[transition-state theory on PBEsol] a single Rh adatom at an A step (with a square microfacet), with In in every second site of its edge, of Rh(111) (remark: the same calculation in r2SCAN+rVV10 missed its lab check on barriers; the added element's arrangement is assumed): rate constant k(25 °C) per path for descent of the step by hopping = 1.1e-06 s⁻¹, rate constant k(100 °C) per path for descent of the step by hopping = 0.0050 s⁻¹, rate constant k(250 °C) per path for descent of the step by hopping = 74 s⁻¹, rate constant k(400 °C) per path for descent of the step by hopping = 15000 s⁻¹
[transition-state theory on RPBE with r2SCAN+rVV10's prefactor] isolated Ru adatom at a close-packed step edge of Cu(100) (remark: the same calculation in r2SCAN+rVV10 missed its lab check on barriers; the adatom is metastable, as it's lower once it enters or rearranges the surface): rate constant k(25 °C) per path for descent of the step by hopping = 9.2e-09 s⁻¹, rate constant k(100 °C) per path for descent of the step by hopping = 0.00013 s⁻¹, rate constant k(250 °C) per path for descent of the step by hopping = 7.3 s⁻¹, rate constant k(400 °C) per path for descent of the step by hopping = 3100 s⁻¹